Calculated properties

pristine Rh(111), band of the symmetric C-H stretch of CH3 bonded to O (one mode per cell) at the reacting site before the step OMe* + H* → MeOH (earlier: MeOH dissociates at a bond to H), lateral cell size 1.0 nm²
functional: rev-vdW-DF2
average length of the bonds undergoing the stretching vibration: 1.102 Å

aqueous oxidation of the Si-Si bond of SiH(NH2)2-SiH3 (a cluster model of silicon-rich nitride) by HO2⁻, with 3 extra water molecules treated explicitly, 1 mol L⁻¹ etchant, oxidation via a multistep mechanism
functional: ωB97M-V/C-PCM//B3LYP-D4
remark: this method missed its lab check
ΔG of the reactant complex vs. separated reactants (25 °C): 21.9 kJ/mol
Gibbs free energy of the first transition state (Si-O bond formation) relative to the separated reactants at 25 °C: 28.8 kJ/mol
G_rel of the intermediate (adduct, 25 °C, separated reactants as reference): 1.8 kJ/mol
Gibbs free energy change from the free reactants to the second transition state (Si–O bond forms as the Si–Si and O–O bonds break) at 25 °C: 26.0 kJ/mol
Gibbs energy ΔG of the post-reactive complex relative to the reactants at infinite separation (25 °C): -547.6 kJ/mol

La-doped polar orthorhombic HfO2 (Pca2₁) with La on 12.5% of cation sites and charge-compensating vacancies on 3.12% of O sites, biaxially strained (+2%) (001) film, one Hf28La4O62 special quasi-random supercell, monodomain state, direction 1 the long axis and direction 3 the polar axis, with P measured from fluorite
functional: PBEsol
remark: not checked against measurements; the polar phase is strongly distorted
C11: 248 GPa
C22: 316 GPa
C33: 332 GPa
C23: 112 GPa
C13: 91 GPa
C12: 83 GPa

bare Pt(111) surface, surface Pt atom (bonded to 9 Pt, and to Co of the adsorbate; level with the adsorbate-free surface's top heavy atom) beside the adsorbed product of the step CoCp(CO)2 → Co(C5H5)(CO)* + CO*, adsorbate coverage of 0.94 per nm²
functional: PBEsol ΔSCF on r2SCAN+rVV10 geometries
remark: its lab check passed, but had no case like this; not fully relaxed in its magnetic state; the product may have lower forms
Pt 4f7/2 binding energy (referenced to the Fermi level, calibrated to one measured line): 71.06 eV
Pt 4f7/2 core-level shift with respect to the substrate line: 0.00 eV

β-Si3N4 (P63/m), B on Si's site next to Ti on Si's site, charge 0, spin 1/2, about Cs symmetry, nucleus: Ti with 4 N at 1.86 to 1.96 Å, part of the defect, 1.96 Å from the atom with the most spin
functional: HSE06
remark: transition-metal guests' couplings missed their lab check
principal titanium-47 hyperfine parameter closest to zero: 3.83 MHz
intermediate-magnitude principal value of the ⁴⁷Ti hyperfine tensor: 6.99 MHz
principal value of A(⁴⁷Ti) with the largest magnitude: 7.44 MHz
core spin-polarisation contribution to the ⁴⁷Ti Fermi contact term: -1.04 MHz

MgZnSe2 (P-4m2), As on Se's site, an ordered alloy
functional: HSE06
remark: not checked against measurements
zero-phonon energy for electron capture at a centre of charge 0: 1.72 eV
E_rel (e⁻ capture at q = 0): 0.55 eV
average phonon energy for electron capture in charge state 0: 29 meV
lower limit of the Huang-Rhys parameter for electron capture at q = 0: 18.6
classical electron capture barrier for charge state 0: 0.63 eV
luminescence peak if a centre of charge 0 captures an electron radiatively: 1.18 eV

baddeleyite-type hafnium dioxide, W in an interstitial position (W_i), charge 0, atom: W with 6 O at 2.07 to 2.26 Å and 4 Hf at 2.60 to 2.83 Å, part of the defect
functional: r2SCAN ΔSCF
remark: such values missed their lab check, which had only other elements; the ground state's spin is unsure
W 4f XPS chemical shift vs. W on the Hf site (q = +2): -6.25 eV
initial-state contribution to the W 4f core-level shift relative to substitutional W on the Hf site in charge state +2: -5.80 eV
core-hole screening contribution to the W 4f binding-energy shift with respect to substitutional W_Hf with charge +2: -0.45 eV

sapphire (aluminium oxide), O vacancy paired with a Zn substitutional on Al (V_O–Zn_Al), charge +2, spin 1/2, about C1 symmetry, nucleus: O with 4 Al at 1.86 to 1.98 Å, 5.9 Å from the atom with the most spin
functional: PBEsol on HSE06 geometries
¹⁷O isotropic hyperfine coupling constant: -3.37 MHz
anisotropic part b of the ¹⁷O hyperfine interaction (A∥ = a_iso + 2b): -5.70 MHz
nuclear quadrupole coupling constant of ¹⁷O: 2.20 MHz
∫(ρ↑ − ρ↓) dV over the atom's Voronoi cell: 0.035 electrons

amorphous In-Ga oxide (In:Ga = 1:5), Ga atom (bonded to 4 O; to 5 O without the defect; 2.49 Å from the defect) at an O vacancy holding two H (charge +2; as one H on metal and a hydroxyl; the missing O was bonded to 3 Ga; nearest metals Ga at 1.8 Å, Ga at 2.1 Å, Ga at 2.1 Å, Ga at 3.1 Å and Ga at 3.6 Å)
functional: r²SCAN
remark: such values missed their lab check; a learned potential made the glass
⁷¹Ga NMR quadrupolar coupling parameter C_Q: 23.1 MHz
electric-field-gradient (EFG) asymmetry η: 0.58

Sr single atom + V_Se(top) + V_Se(bottom), nearest pair, in free-standing 1T-HfSe2 monolayer
functional: r2SCAN+rVV10
remark: this method missed its lab check; the empty opening is metastable
depth of the deepest binding site below the free-atom energy (positive if bound): 3.25 eV
ΔETS for atom permeation, referenced to the gas-phase atom: -1.67 eV
relative energy of the deepest site (zero: Sr atom in its bulk): -1.27 eV
relative energy of the pass-through transition state (zero: Sr atom in its bulk): 0.31 eV
energy relative to an adatom on the pristine sheet at its deepest site: 0.21 eV
energy of the penetration transition state referenced to the adatom on the pristine sheet: 1.79 eV

monoclinic zirconium oxide (P21/c, No. 14), N substitutional on O paired with a Hf substitutional on Zr (N_O–Hf_Zr), charge 0, spin 1/2, on the O site with 3 Zr at a mean 2.09 Å, about C1 symmetry, nucleus: O with 1 Hf at 2.04 Å and 2 Zr at 2.08 to 2.16 Å, 2.82 Å from the atom with the most spin
functional: HSE06
remark: this charge is never the stable one
¹⁷O isotropic hyperfine coupling constant: -8.62 MHz
anisotropic part b of the ¹⁷O hyperfine interaction (A∥ = a_iso + 2b): -4.97 MHz
nuclear quadrupole coupling constant of ¹⁷O: -0.77 MHz
EFG asymmetry (Vxx − Vyy)/Vzz: 0.33
∫(ρ↑ − ρ↓) dV over the atom's Voronoi cell: 0.029 electrons
local s-channel spin population (PAW-sphere projection): 0.001 electrons

amorphous In-Ga mixed oxide with a molar In-to-Ga ratio of 1:2, Ga atom (bonded to 4 O at 1.83 to 1.87 Å) (the higher in coupling of 2 such), pristine structure from quench run 6
functional: r²SCAN
remark: such values missed their lab check; a learned potential made the glass
⁷¹Ga NMR quadrupolar coupling parameter C_Q: 15.3 MHz
electric-field-gradient (EFG) asymmetry η: 0.43

zircon-type hafnium(IV) silicate, F substitutional on O paired with a B substitutional on Si (F_O–B_Si), charge -1, spin 1/2, about Cs symmetry, nucleus: O with 1 B at 1.46 Å and 2 Hf at 2.09 to 2.21 Å, 1.46 Å from the atom with the most spin, mean of 2 alike
functional: HSE06
remark: this charge is never the stable one
¹⁷O isotropic hyperfine coupling constant: -28.4 MHz
anisotropic part b of the ¹⁷O hyperfine interaction (A∥ = a_iso + 2b): -5.42 MHz
nuclear quadrupole coupling constant of ¹⁷O: -3.93 MHz
EFG asymmetry (Vxx − Vyy)/Vzz: 0.53
∫(ρ↑ − ρ↓) dV over the atom's Voronoi cell: 0.042 electrons
local s-channel spin population (PAW-sphere projection): 0.003 electrons

parallel bilayer of GaSe-type AlSe on HfSe2 with its upper layer shifted 7/12 of the cell's long diagonal from AbC CaaC stacking, bottom-to-top lettering, capital letters mark anions, one common strained lattice for all layers, AbC AbbA registry at 1/3
functional: r2SCAN+rVV10
remark: not checked against measurements
energy relative to AbC AbbA stacking: 16.33 meV per unit cell
d_int (distance between the layers' facing atomic planes): 3.366 Å
potential step (top vacuum minus bottom vacuum): 47.1 mV

V_S near the interface of amorphous HfO2 deposited on monolayer MoS2, 1.5 Å into monolayer MoS2 from interface 1, site bonded to 3 Mo
functional: HSE06+D3(BJ)
remark: one site in one model; this method missed its lab check
vertical charge transition level (+1 → 0, at the charge-+1 geometry) above the valence band edge of monolayer MoS2: 0.40 eV
relaxation energy after the vertical transition from charge +1 to 0: 0.21 eV
configuration coordinate displacement ΔQ for the +1/0 transition: 1.7 amu^½ Å

copper (111) (clean starting surface, added sulfur coverage 13.7 nm⁻²), recoil ejection of S from the surface, 7.492 eV primary knock-on atom S in the topmost position, 4 S–Cu bonds to the slab, directed along the normal toward vacuum, 0.66 nm² cell, 0 K, one simulation
functional: r2SCAN molecular dynamics
elevation of S relative to its starting height at an elapsed time of 127.1 fs: 3.54 Å

the gas-phase dissociative electron attachment e⁻ + Cu(nacnac)(C2H4) → Cu(C2H4) + nacnac⁻, nacnac: N,N'-dimethyl-2,4-pentanediiminato
functional: B2GP-PLYP-D3(BJ)//ωB97X-D3(BJ)
remark: not checked against measurements
Eth (thermochemical, 0 K): 3.26 eV

c-elemental silicon, substitutional Sn paired with substitutional Au (Sn_Si–Au_Si), charge 0, spin 1/2, about Cs symmetry, nucleus: Si with 4 Si at 2.36 Å, 3.82 Å from the atom with the most spin, mean of 2 alike
functional: HSE06
∫(ρ↑ − ρ↓) dV over the atom's Voronoi cell: 0.032 electrons
local s-channel spin population (PAW-sphere projection): 0.003 electrons
atomic p spin population ρp (PAW sphere): 0.013 electrons
d contribution to the site's PAW-sphere spin magnetisation: 0.001 electrons

amorphous In-Zn mixed oxide with a molar In-to-Zn ratio of 5:1, 12 O atoms (those within 4 Å of the defect) at interstitial H (charge -1; as H on metal; nearest metals In at 1.9 Å, In at 1.9 Å, In at 3.1 Å, In at 3.3 Å and Zn at 3.4 Å)
functional: r²SCAN
remark: not checked against measurements; a learned potential made the glass; usually not the lowest form at this charge; without the cell's charged background, about 0.2 eV higher per unit of positive charge
average initial-state O 1s core-level binding energy shift relative to the same atoms in the defect-free structure: -0.18 eV

amorphous In-Zn mixed oxide with a molar In-to-Zn ratio of 1:1, Zn atom (bonded to 4 O; 3.89 Å from the defect) at an O vacancy (charge +2; the missing O was bonded to 2 In and 2 Zn; nearest metals Zn at 2.1 Å, Zn at 2.2 Å, In at 2.3 Å, In at 2.8 Å and In at 3.3 Å)
functional: HSE06 on r2SCAN geometries
remark: such values missed their lab check; a learned potential made the glass
C_Q(⁶⁷Zn): 27.4 MHz

amorphous phase of In-Ga-Zn-O with 1:4:1 cation stoichiometry, O atom (bonded to 2 In and 1 Ga; 3.26 Å from the defect) at interstitial H (charge -1; as a hydroxyl; nearest metals Ga at 2.4 Å, Zn at 2.4 Å, Ga at 2.5 Å, Ga at 2.5 Å and In at 2.8 Å)
functional: HSE06 on r2SCAN geometries
remark: such values missed their lab check; a learned potential made the glass; metals trap two of the electrons, and in HSE06 such forms are almost never as stable as charge +1
electric quadrupole coupling constant C_Q of the O-17 nucleus: 4.98 MHz

Ru(cyclo[C(CH2CH2)CHCHCHCHCH]) adsorbed on Ru(10-15) precovered with 13.3 O per nm², 1.35 nm² cell
functional: r2SCAN+rVV10//rev-vdW-DF2
remark: the same calculation in rev-vdW-DF2 missed its lab check on clean surfaces; the layer rearranges into a higher form than its reference, and a lower one may exist; the search may have missed a lower arrangement of the layer
formation energy with Ru(s), CH4(g) and H2(g) as reference states: 8.56 eV
ΔE_ads relative to the clean surface (positive = weaker adsorption): 2.60 eV

solid Fe2(C3H6Se2)(CO)6 (C3H6Se2 has SMILES [Se-]CCC[Se-]), molecular crystal, space group P21, 2 formula units per primitive cell, an ordered model of a disordered crystal
functional: rev-vdW-DF2
remark: this method missed its lab check on differences between like compounds; probably too high, as the crystal has no thermal expansion or disorder
entropy of sublimation at 298 K and 1 bar: 230 J/(mol K)

H interstitial near the interface between HfO2 and Ga-terminated GaAs(001), 0.1 Å into the amorphous HfO2 from interface 2, the lower cation-terminated (001) face of GaAs against HfO2, bonded to 1 O at charge +1, bonded to 1 Ga + 1 Hf at charge -1
functional: HSE06
remark: one site in one model; this method missed its lab check
(+1/-1) charge transition level above the VBM of GaAs: 1.04 eV
conduction band minimum of GaAs minus the (+1/-1) charge transition level: 0.20 eV
thermodynamic transition level ε(+1/-1) relative to the valence band maximum of amorphous HfO2: 3.24 eV
EC − Et (+1/-1, a-HfO2): 2.31 eV

cubic InAl3P4 (indium aluminum phosphide) (P-43m, No. 215), Ta substitutional on In (Ta_In), atomically ordered alloy
functional: HSE06
remark: spin-orbit coupling matters here, and is left out; less sure for a partly filled d or f shell; the host's gap may be too narrow
(+/2+) charge transition level above the VBM: 0.64 eV
(+/2+) charge transition level below the CBM: 1.77 eV
(0/+) charge transition level above the VBM: 1.25 eV
(0/+) charge transition level below the CBM: 1.15 eV

amorphous Ga-Zn oxide (Ga:Zn = 2:1), Ga atom (with a share of the trapped electrons; neighbours O at 1.92, 2.02 and 2.03 Å; nearest metal Zn at 2.49 Å; 3.87 Å from the defect) at an O vacancy holding one H (charge -1; as H on metal; the missing O was bonded to 2 Ga and 1 Zn; nearest metals Ga at 1.7 Å, Zn at 2.0 Å, Ga at 2.5 Å, Zn at 3.0 Å and Ga at 3.1 Å)
functional: r²SCAN
remark: not checked against measurements; a learned potential made the glass; metals trap two of the electrons; without the cell's charged background, about 0.2 eV higher per unit of positive charge; with the core hole its sign may differ
Ga 1s binding energy shift without final-state effects, relative to the Ga average in the defect-free film: -0.21 eV
initial-state chemical shift of the Ga 1s XPS binding energy from the same atom's defect-free value: -0.02 eV

aqueous reaction of HCl with Ti(OH)3-NH2 (a model cluster for the oxidised surface of titanium nitride) that breaks the Ti–N bond, microsolvated by 3 additional H2O, c(preassociated etchant) = 1 mol/L, entering ligand first adds to the metal center
functional: ωB97M-V/SMD//B3LYP-D4
remark: this method missed its lab check; includes the metal's uptake of water; the metal may hold too few waters
Gibbs free energy of the first transition state (Ti-Cl bond formation) relative to the separated reactants at 25 °C: -36.1 kJ/mol
Gibbs free energy of the intermediate (bond intact, new non-water ligand on the metal) relative to the separated reactants at 25 °C: -49.7 kJ/mol
G(TS2) − G(separated reactants) for the Ti–N bond-breaking step at 25 °C: -13.4 kJ/mol

the reaction CH3C(CH3)OH* → CH3C(CH2)OH* + H* on W(110)
functional: rev-vdW-DF2
remark: not checked against measurements
energy of reaction with all species adsorbed separately: -0.93 eV

amorphous In-Ga oxide (In:Ga = 2:1), O atom (bonded to 3 In and 1 Ga; 3.87 Å from the defect) at interstitial H (charge +1; as a hydroxyl; nearest metals In at 2.5 Å, In at 2.5 Å, In at 2.8 Å, In at 3.0 Å and In at 3.1 Å)
functional: LAK on r2SCAN geometries
remark: such values missed their lab check; a learned potential made the glass
electric quadrupole coupling constant C_Q of the O-17 nucleus: 1.46 MHz

clean AlSb (110) facet, reaction PH3(g) → PH2* + H* (dissociative adsorption; PH2 goes to the Al atom and H to the Sb atom) at two bonded surface atoms (bare Al and bare Sb), 1.61 nm² slab cell
functional: RPBE//r2SCAN+rVV10
remark: r2SCAN+rVV10 missed its lab check on barriers
activation barrier relative to the adsorbed state: 1.23 eV
apparent activation energy (TS relative to the separated reactants): 0.80 eV
energy barrier of the reverse step: 0.53 eV

an extra Mo atom in amorphous Y2O3, charge 0, mean over cells
functional: DD-PBE0 on r2SCAN geometries
remark: not checked against measurements; a learned potential made the glass; charge or spin leaves the guest in some cells; a saddle is unconfirmed; may be too low, as a lower state was found; a lower path may be missing
ΔE‡ for 10 Å migration from the lowest-energy site: 4.31 eV

amorphous phase of In-Ga-Zn-O with 1:3:6 cation stoichiometry, O atom (bonded to 4 Zn at 1.93 to 2.00 Å), pristine structure from quench run 6
functional: r²SCAN
remark: such values missed their lab check; a learned potential made the glass
electric quadrupole coupling constant C_Q of the O-17 nucleus: -2.69 MHz
electric-field-gradient (EFG) asymmetry η: 0.85